First-principles data

gaseous Cu(allyl)2, name: bis(allyl)copper / PBE0-D3(BJ)//ωB97X-D3(BJ) (remark: not checked against measurements) / vertical ionization energy: 6.27 eV / adiabatic ionization energy: 5.82 eV / vertical electron affinity: 0.55 eV / adiabatic electron affinity (the anion is rearranged): 1.78 eV / anion vertical detachment energy (the anion is rearranged): 2.64 eV
unsupported orthorhombic TiO2(001) film (α-PbO2 type, Pbcn, 10 cation layers), Miller indices referred to a 4.5 × 5.5 × 4.9 Å cell, clean surface / r²SCAN+rVV10 (remark: this method missed its lab check) / change from the bulk in the spacing between cation layers 1 and 2 (counted from the surface, mean of both faces): -3.2 % / change from the bulk in the spacing between cation layers 2 and 3 (counted from the surface, mean of both faces): 2.0 % / change from the bulk in the spacing between cation layers 3 and 4 (counted from the surface, mean of both faces): -0.9 % / change from the bulk in the spacing between cation layers 4 and 5 (counted from the surface, mean of both faces): 0.5 % / change from the bulk in the spacing between cation layers 5 and 6 (counted from the surface, mean of both faces): -0.4 %
methylated amorphous SiO2 (a model of SiOCH), with 2.8 Si-CH3 and 1.4 OH per nm², reaction [CO2]H* + RuO4 → [CO2]ORuO2(OH)* at a full inhibitor layer of HCOOH (bound by HCOOH + OH* → CHO2* + H2O; 1.4 per nm²), less one molecule per cell,, 1.45 nm² cell, gas at 10 Pa / transition-state theory on ωB97M-V//r²SCAN+rVV10 (remark: not checked against measurements; one patch of a glass that a learned potential made; the slab may have a lower form; with estimated vibrations) / log10 of the net rate per site in s⁻¹, ignoring competing reactions (150 °C): -6.7 / log10 of the net rate per site in s⁻¹, ignoring competing reactions (250 °C): -5.3 / log10 of the net rate per site in s⁻¹, ignoring competing reactions (350 °C): -4.3
RuAl-on-RuAl(100) thermal ALD (Al-terminated starting surface, RuF5 pulse then AlH(CH3)2 pulse), doses: 10 Pa for 2 s then 100 Pa for 10 s, with 5 s purges / a mean-field microkinetic model on optB88-vdW//rev-vdW-DF2 (worse than guessing on published processes) (remark: this model missed its lab check; saturation is unsure, as dense layers rebuild the surface; growth, off the film's composition; the amount may depend on the film's assumed reach; the co-reactant alone keeps depositing its own metal; the outcome rests on a by-product's vapour pressure, which is very unsure; the cycles swing, perhaps falsely, and their mean is taken) / net Al growth per cycle (400 °C): 6.7 atoms/nm² / net Ru growth per cycle (400 °C): 0.69 atoms/nm²
Si_B–V_N complex in free-standing monolayer h-BN / DFT-HSE06 (remark: the conduction band edge is a weakly bound state; such values missed their lab check) / transition level below conduction band (+2/+1): 6.79 eV / transition level below conduction band (+1/0): 4.63 eV / transition level below conduction band (0/-1): 0.80 eV
bcc-Ta Σ17(334) STGB ([1-10] tilt axis) / DFT-r2SCAN (remark: not checked against measurements) / work of cleaving the perfect crystal on the boundary's planes: 5.93 J/m²
dimer-reconstructed Ge(100)-(2×1) surface with each dimer atom capped by one Cl, etch step (*Ge)2GeCl2 + Cl(g) → (*Ge)GeCl3 + *Ge• (Cl• breaking the Ge-Ge back bond; once the site has reacted with 1 Cl2), in-plane supercell area: 1.28 nm2 / rev-vdW-DF2//r²SCAN+rVV10 (remark: r2SCAN+rVV10 missed its lab check on barriers; includes the strain of a crowded layer; semilocal DFT tends to lower or remove radicals' barriers; the path was followed in a higher electronic state) / activation barrier (from the adsorbed state): 0.09 eV
amorphous phase of InGaZnO4 (3 K/ps quench), Ga atom (bonded to 4 O; 3.18 Å from the defect) at an O vacancy holding one H (charge -1; as H on metal; the missing O was bonded to 2 Ga and 2 Zn; nearest metals Zn at 1.3 Å, Zn at 1.6 Å, Ga at 2.3 Å, In at 2.8 Å and Ga at 3.2 Å) / HSE06 on r²SCAN geometries (remark: such values missed their lab check; a learned potential made the glass; it may ionize in a larger cell; metals trap two of the electrons, and in HSE06 such forms are almost never as stable as charge +1) / quadrupole coupling C_Q of ⁷¹Ga: 21.8 MHz
zinc blende GaN with La on 33.3% of the cation sites, stress-free, one quasi-random Ga32La16N48 cell / DFT-PBEsol (remark: not checked against measurements; sensitive to the k-mesh or electronic state) / energy relative to the wurtzite phase: 40.4 meV per formula unit
hydroxylated m-HfO2(-111) with terminal and bridging OH coverages of 2.3 and 2.3 nm⁻², Cl atom (in C3H7Cl2Si; bonded to Si; accepting an H bond from O) of reacted Si(nPr)Cl3 (split into C3H7Cl2Si (on Hf and O) and Cl (on Hf)), areal coverage of 0.76 per square nanometer / r²SCAN+rVV10 (remark: other products may be lower) / bond length Cl-Si: 2.08 Å / hydrogen-bond length from H to its acceptor (accepted from O): 2.41 Å / height above the adsorbate-free surface's top heavy atom: 2.3 Å
clean (110) surface of molybdenum, O atom (in CH3O; bonded to C, and to 3 Mo of the surface) of reacted Si(nPr)(OMe)3 (split into C5H13O2Si (on Mo) and CH3O (on Mo)), areal coverage of 0.65 per square nanometer / r²SCAN on r²SCAN+rVV10 geometries (remark: other products may be lower) / Bader charge of O (ground state): -1.20 e / Bader charge of O (with the core hole, counting its charge): -0.77 e / adsorbate's gain of Bader electrons with the core hole (which overstates the charge transfer): 0.52
monoclinic ZrO2 (space group P21/c), interstitial Mg / DFT-r2SCAN (remark: the spin is unsure; a lower state may be missing) / unpaired electrons (charge +2): 0.0 / unpaired electrons (charge +1): 1
CH3O* dissociation to HCHO* + H* on the CoSi2(110) surface exposing both Co and Si / RPBE//rev-vdW-DF2 (remark: not checked against measurements) / reaction energy (each species adsorbed separately): 0.33 eV
clean (110) surface of tungsten, intact adsorbed HfI4, areal coverage of 0.88 per square nanometer / r²SCAN on r²SCAN+rVV10 geometries (remark: partly dissociated, with a bond stretched by over 18%) / work function with the adsorbate: 3.96 eV
the gas-phase dissociative ionization e⁻ + Zr(CH2SiMe3)Cl3 → Zr(CH2SiMe3)Cl2 + Cl⁺ + 2 e⁻ / PBE0-D3(BJ)//ωB97X-D3(BJ) (remark: not checked against measurements) / thermochemical threshold energy at 0 K: 18.06 eV
regular Si-Si bond with added H near the interface of nitrided SiO2 on Si(001), 1.2 Å from interface 1 on the Si side / DFT-r2SCAN (remark: one site in one model; a metastable level in HSE06; the defect moves or rebonds away from this site; the same calculation in HSE06 missed its lab check) / transition level above valence band of Si (+1/0): 0.58 eV / transition level above valence band of Si (0/-1): 0.58 eV
reaction AlH2(Cp)* → AlH(Cp)* + H* on Al-terminated Al3Ta(110) / harmonic transition-state theory on r²SCAN+rVV10//rev-vdW-DF2 (remark: the same calculation in rev-vdW-DF2 missed its lab check on barriers) / log10 of the forward rate constant in s⁻¹ (200 °C): 5.2 / log10 of the forward rate constant in s⁻¹ (300 °C): 6.7 / log10 of the forward rate constant in s⁻¹ (400 °C): 7.8 / log10 of the reaction probability per collision from the gas (300 °C): 0.0
SiH2I2 on the Mo/Si-terminated (110) surface of tetragonal MoSi2 / rev-vdW-DF2 / zero-point energy change on adsorption: -0.05 eV / net Bader charge on the adsorbate: -0.58 e / work function change on adsorption (one adsorbate per 1.25 nm²): 0.13 eV / highest harmonic wavenumber of the adsorbate: 2093 cm-1
cluster of 3 Cu atoms on Ru(0001), lowest-energy geometry found, no chemical reaction with the support / r²SCAN+rVV10 (remark: this method missed its lab check; the program warned about an electronic state) / binding energy per atom against isolated adatoms (positive if bound): 0.21 eV / energy to detach one atom as an isolated adatom: 0.44 eV
individual Al adatom on the bare Ta-terminated (0001) face of θ-phase TaN / rev-vdW-DF2 / distance to the nearest Ta atom (at its lowest site): 2.71 Å / height above the clean surface's outermost atom (at its lowest site): 2.09 Å / Bader charge (at its lowest site): 0.02 e / magnitude of its Hirshfeld spin moment (at its lowest site): 0.00 μB
a Si dangling bond (backed by three C) near the interface of SiO2 on 4H-SiC(1-100), 0.4 Å into the 4H-SiC from interface 2 / DFT-HSE06 (remark: one site in one model; a nearby site is lower; a lower state of another sort isn't counted; this method failed its lab check) / transition level above valence band of amorphous SiO2 (0/-1): 5.37 eV / transition level below conduction band of amorphous SiO2 (0/-1): 2.11 eV
Zn and Zr co-doped wurtzite AlN (16.7% and 16.7% of cation sites, respectively), fully relaxed, single Al32Zn8Zr8N48 SQS, single domain / r²SCAN+rVV10 (remark: not checked against measurements) / piezoelectric constant e33: 2.09 C/m² / piezoelectric constant e31: -0.68 C/m² / piezoelectric constant e15: -0.33 C/m² / piezoelectric constant e31,f of a clamped film: -1.65 C/m²
third transition state in the aqueous oxidation of the Si-Si bond of Si(OSiH3)(SiH3)2-SiH3 (a cluster model of silicon under its native oxide) by HO2⁻, 3 further explicit waters, etchant at 1 mol/L, multistep oxidation; at this point: Si-O forms, Si-Si breaks and O-O breaks / ωB97M-V/SMD//B3LYP-D4 / Si-Si Wiberg bond order (bond to the leaving group): 0.67 / intrinsic atomic orbital charge on the central Si: 0.72 e / intrinsic atomic orbital charge on the leaving Si: 0.26 e
nitrogen incorporated in place of oxygen in an amorphous In-Ga-O network (In-to-Ga ratio of 1 to 5), in place of an O atom that had three Ga nearest neighbors at 1.80, 1.85 and 1.95 Å / DFT-r2SCAN (remark: a learned potential made the glass; not checked against measurements, and a related check on crystals missed; a single hole may be bound too weakly; one site in one model) / transition level below conduction band (+1/0): 1.81 eV / transition level below conduction band (0/-1): 0.57 eV / transition level above valence band (+1/0): 0.25 eV / transition level above valence band (0/-1): 1.50 eV
Ir (space group Fm-3m), interstitial Cl at the 1/2⟨110⟩ edge dislocation, Burgers vector 1/2⟨110⟩, line along ⟨112⟩, glide plane (111), one defect per 9.4 Å of line / r²SCAN on PBEsol geometries (remark: this method missed its lab check in other metals) / binding energy to the dislocation (positive if they attract): 6.79 eV
LiIrAl2 (space group Fm-3m) / RPBE + Boltzmann transport with electron-phonon scattering (remark: the same calculation in r2SCAN missed its lab check on Hall coefficients for a constant mean free path) / ordinary weak-field Hall coefficient at 295 K (negative if electron-like): 0.982 ×10⁻¹⁰ m³/C / phonon-limited Hall mobility at 295 K: 9.5 cm²/(V s)
gas-phase dissociation BEt2Cl⁺ → BEt2⁺ + Cl / ωB97M-V//ωB97X-D3(BJ) (remark: not checked against measurements) / dissociation energy at 0 K: 1.52 eV
substitutional Ti on the W site with an adjacent H adatom in freestanding single-layer 2H-WSe2 / r²SCAN+rVV10 (remark: the same atoms are lower as another defect; not checked against measurements) / formation energy when neutral (from hcp Ti, H2 gas and bcc W): -0.34 eV
ZrIrSi (space group Pnma), r2SCAN-optimized geometry with lattice parameters b < a < c / PBEsol + Boltzmann transport with a constant mean free path (remark: the same calculation in r2SCAN missed its lab check; the mean Hall coefficient's sign depends on the scattering that is assumed) / ordinary weak-field Hall coefficient at 295 K (negative if electron-like) (field along a): -0.710 ×10⁻¹⁰ m³/C / ordinary weak-field Hall coefficient at 295 K (negative if electron-like) (field along b): 1.74 ×10⁻¹⁰ m³/C / ordinary weak-field Hall coefficient at 295 K (negative if electron-like) (field along c): -0.843 ×10⁻¹⁰ m³/C / ordinary weak-field Hall coefficient at 295 K (negative if electron-like) (averaged over directions): 0.063 ×10⁻¹⁰ m³/C
a shorted capacitor of polar (Pca21) Hf0.5Zr0.5O2 (001) between RuAl(110) electrodes, 8 cation planes thick, ordered alloy, CsCl-type RuAl strained to fit the film, abrupt single-domain model, polarization counted from cubic fluorite / TASK on r²SCAN+rVV10 geometries (remark: the same calculation in HSE06 missed its lab check) / electron barrier (interface that the polarization points away from): 2.05 eV / electron barrier (interface that the polarization points toward): 1.92 eV / hole barrier (interface that the polarization points away from): 3.30 eV / hole barrier (interface that the polarization points toward): 3.43 eV
hexagonal La2O3 (space group P-3m1), N on O's site, charge 0, spin 1/2, on the O site with 6 La at a mean 2.73 Å, about D3d symmetry, nucleus: La with 7 O at 2.36 to 2.74 Å, 4.78 Å from the atom with the most spin, mean of 6 alike / PBEsol on HSE06 geometries / net spin on the atom (in its Voronoi cell): 0.000 electrons
wurtzite-type Al0.75Sc0.25N with gallium substituted on 16.7% of the cation sites, (0001) film, equibiaxial strain 0%, one SQS realization, cell contents Al28Sc12Ga8N48 / DFT-r2SCAN (remark: not checked against measurements) / static permittivity perpendicular to c (at fixed strain): 9.38 / static permittivity along c (at fixed strain): 12.02